DFT results

With r2SCAN+U, we obtain for RbW2MoO8 (P-3m1) an electron band mass of 2.10 m_0. With r2SCAN+U, we obtain for RbRaUO4 (I4mm) an electron band mass of 2.90 m_0. With r²SCAN, we obtain for Ca7ZrN6 (#72) an electron band mass of 0.46 m_0. Calculations on GaMoSbO6 (#102) with r²SCAN yield an electron band mass of 8.00 m_0. Calculations on Cu2ZnSiTeS3 (#8) with r²SCAN yield an electron band mass of 0.26 m_0. Calculations on Rb2Tl2S3 (C2/m) with r2SCAN+rVV10 yield an electron band mass of 0.65 m_0. Calculations on Pu4ZrO10 (#166) with r²SCAN yield an electron band mass of 6.00 m_0. With r2SCAN+rVV10, we obtain for Rb2GeS3 (#12) an electron band mass of 1.20 m_0.